Na2O4Rb2Th (C2/m, no. 12) was studied in mBEEF (remark: doubtful), where its hole mass (harmonic mean over directions) equals 5.380 m_e. Ca2HgS4Zn (R3m, no. 160) was studied in OFR2, where its energy of formation equals -1.20 eV per atom. Within WC, tungsten dioxide (Fm-3m, no. 225) (remark: without LO-TO splitting) is found to have a top optical phonon of 551 cm⁻¹. Cl6LiMn (C2/m, no. 12) (in the LiTcCl6 lattice) was studied in HISS, where its net moment equals 0.25 μB per atom. Within r2SCAN, GaSbSn (P-3m1, no. 164) is found to have a lowest optical phonon at the zone centre (negative if imaginary) of 32.35 cm⁻¹. Within LDA, In2LaSc4Te4Y (I4mm, no. 107) (remark: doubtful: the cell and its end members may not have kept one structure) is found to have an energy of mixing from YInSc2Te2 and LaInSc2Te2 in the P4mm structure of 4.084 meV/atom. ordered Hf1.5Ti0.5Sn (Fmm2, no. 42) was studied in PBEsol, where its elastic Debye temperature equals 293.3 K. As2BrClPb4 (P2/m, no. 10) was studied in r2SCAN, where its energy of formation equals -0.58 eV per atom.